Simulation summary

formula & symmetry & method & calculated energy gap [eV] \\
\hline
orthorhombic SrB$_5$O$_7$F$_3$ & Cmc2$_1$ & HSE06 & 8.62 \\
triclinic C$_{15}$H$_{12}$CoN$_6$O$_3$ & P-1 & HSE06 & 3.08 \\
monoclinic CrCo$_3$As$_4$ & Pm & HSE06 & 0.00 \\
monoclinic K$_2$TlPdF$_6$ & C2/m & HSE06 & 2.07 \\
Ca2NiH4 & C2/c & HSE06 & 2.14 \\
rhombohedral MgSi(BO$_3$)$_2$ & R-3 & r2SCAN & 6.69 \\
SrIrGa2 & R-3m & r2SCAN & 0.00 \\
YIrF6 & R-3 & HSE06 & 4.50 \\
monoclinic RbRe$_2$O$_2$F$_9$ & P2/c & HSE06 & 3.13 \\
tetragonal Li$_2$CePN & I4/mcm & HSE06 & 0.77 \\
orthorhombic Li$_2$MgSbS$_4$ & Imma & r2SCAN & 0.00 \\
alpha-caustic soda & Cmcm & r2SCAN+rVV10 & 3.72 \\